DFT (r2SCAN) run on CdHg2Zn2Te5 (R3m) finished: lowest optical phonon at the zone centre (negative if imaginary) = 16.85 cm⁻¹
PET-OMat-S (machine-learned potential) run on Ga2CuTe4 (P-42m) finished: shear modulus (Hill average) = 13.82 GPa, Young's modulus (Hill average) = 36.08 GPa, elastic constant C11 = 43.24 GPa, elastic constant C12 = 26.91 GPa, elastic constant C13 = 23.86 GPa, elastic constant C33 = 42.65 GPa
DFT (PBEsol) run on Ga3Al4P6Bi (R3m) finished: elastic constant C33 = 140.3 GPa, elastic constant C44 = 23.50 GPa, Poisson's ratio (Hill average) = 0.320, longitudinal speed of sound in a polycrystal = 5.490 km/s, transverse speed of sound in a polycrystal = 2.824 km/s, elastic Debye temperature = 338.1 K
DFT (PBEsol) run on HgCd4Se5 (I-4m2) finished: volume = 28.3 Å³ per atom
DFT (r2SCAN) run on ZrMgN2 (R-3m), -2% (0001) biaxial strain finished: strain normal to the (0001) plane = 0.749 %
DFT (PBEsol) run on Ga2Cu2La (I4/mmm) finished: volume = 17.9 Å³ per atom
DFT (PBEsol) run on AgPdPtSi (P4mm) finished: lowest optical phonon at the zone centre (negative if imaginary) = 70.73 cm⁻¹, resistivity from phonons at 300 K (in the basal plane) = 8.822 μΩ cm, resistivity from phonons at 300 K (along c) = 8.048 μΩ cm, electron-phonon coupling constant λ = 0.261, electrons' mean free path at 300 K = 16.71 nm
DFT (PBEsol) run on GaCa2SbO6 (C2/m) finished: energy of formation = -2.31 eV per atom
DFT (r2SCAN) run on GaIn4NSb4 (R3m) (remark: without LO-TO splitting) finished: top optical phonon = 506 cm⁻¹
DFT-LDA run on SnPtMg2 (P4/mmm) finished: volume = 18.4 Å³ per atom
DFT (PBEsol) run on SbOBr (antimonyl bromide) (P4/nmm) finished: density = 5.990 g/cm³, mean distance to the nearest neighbour = 2.533 Å, lattice constant a = 3.793 Å, lattice constant c = 8.387 Å, mean distance from the Sb site to its 4 nearest neighbours = 2.253 Å
DFT (r2SCAN) run on SrBaTe2 (R3m) finished: hole mass (harmonic mean over directions) = 0.409 m_e, energy relative to the P4/mmm structure = 47.97 meV/atom
DFT (PBEsol) run on ScMoN3 (Cmcm) finished: volume = 11.9 Å³ per atom
DFT (PBEsol) run on SnZr3O8 (P-43m) (remark: without LO-TO splitting) finished: top optical phonon = 701 cm⁻¹
vdW-DF-C09 run on SnZrHf2Se8 (C2/m) finished: density of states within about 0.4 eV of the Fermi level = 0.215 states/eV per atom
BLYP run on GaMn2Cr (Fm-3m), -1.2% (001) biaxial strain (remark: doubtful) finished: computed band gap = 0.00 eV
rVV10 run on CH4 (methane) (C2/c) finished: lowest optical phonon at the zone centre (negative if imaginary) = 36.20 cm⁻¹
r2SCAN+D3(BJ)-ATM run on gamma-TiCu (P4/nmm), +2.4% biaxial strain in the (100) plane finished: density of states within about 0.2 eV of the Fermi level = 0.586 states/eV per atom, mean Fermi velocity = 3.972 10⁵ m/s, energy relative to the unstrained cell = 8.650 meV/atom, mean in-plane stress, positive in tension = 4.004 GPa
LAK run on InScN2 (P3m1), P = 4 GPa finished: volume = 15.0 Å³ per atom
vdW-DF3-opt1 run on Be2SnSiP4 (I-4), +1% biaxial strain in the (001) plane finished: energy relative to the unstrained cell = 1.665 meV/atom, mean in-plane stress, positive in tension = 1.502 GPa
r2SCAN+D3(BJ) run on Hf2ZrSe4Te2 (P3m1), at the lattice parameters of ZrPt2Se4Te2 (remark: without LO-TO splitting) finished: top optical phonon = 256 cm⁻¹
PBEsol+DMFT run on NiCoIr10 (I4/mmm) finished: computed band gap = 0.00 eV
LAK run on α-VIr (Cmmm) finished: density of states within about 0.2 eV of the Fermi level = 0.423 states/eV per atom, mean Fermi velocity = 3.167 10⁵ m/s
DFT (PBEsol) run on CaNiSiGe2 (I4mm) finished: resistivity times mean free path, ρλ (in the basal plane) = 12.83 10⁻¹⁶ Ω m², resistivity times mean free path, ρλ (along c) = 17.75 10⁻¹⁶ Ω m², Poisson's ratio (Hill average) = 0.303, longitudinal speed of sound in a polycrystal = 5.348 km/s, transverse speed of sound in a polycrystal = 2.841 km/s, elastic Debye temperature = 366.8 K